{"compound": "rhombohedral Tb7FeI12", "space_group": "R-3, rhombohedral", "method": "r²SCAN+rVV10", "volume [Å³ per atom]": 36.4}
{"compound": "BaCuScS3", "space_group": "Cmcm", "method": "r²SCAN", "electronic permittivity by r2SCAN": 6.87}
{"compound": "orthorhombic Cs2MgBeAs2", "space_group": "Ibam, orthorhombic", "method": "r²SCAN+rVV10", "density [g/cm³]": 4.53, "energy above competing phases [meV/atom]": 100, "cohesive energy [eV/atom]": 2.85}
{"compound": "monoclinic RbNaLiTlF6", "space_group": "P2_1, monoclinic", "method": "r²SCAN", "bulk modulus [GPa]": 34}
{"compound": "monoclinic Na6MgCd3Sb2O12", "space_group": "P2, monoclinic", "method": "r²SCAN", "energy of formation [eV per atom]": -1.81}
{"compound": "trigonal SrCa2PSI", "space_group": "P3m1, trigonal", "method": "r²SCANh", "energy of formation [eV per atom]": -1.89}
{"compound": "monoclinic SrLa4Al6O16", "space_group": "Pm, monoclinic", "method": "r²SCAN", "bulk modulus [GPa]": 157}
{"compound": "trigonal Na3Ge5SbO14", "space_group": "P321, trigonal", "system": "(10-11) facet", "method": "r²SCAN", "remark": "may be polar", "surface energy [J/m²]": 1.17}
{"compound": "CO2", "space_group": "I-42d", "method": "r²SCAN", "density [g/cm³]": 3.22, "energy above competing phases [meV/atom]": 412, "cohesive energy [eV/atom]": 5.38, "observed": "CO2 (dry ice, Pa-3): density 1560 kg/m³"}
{"compound": "CsRb2SeF", "space_group": "Pna21", "method": "r²SCAN", "volume [Å³ per atom]": 33.9}
{"compound": "tetragonal KLa2InO5", "space_group": "I4/mcm, tetragonal", "method": "HSE06", "theoretical band gap [eV]": 3.88}
{"compound": "SrCu16Be7SnSi7Te32", "space_group": "P-42m", "method": "HSEsol", "net moment [μB per atom]": 0.00}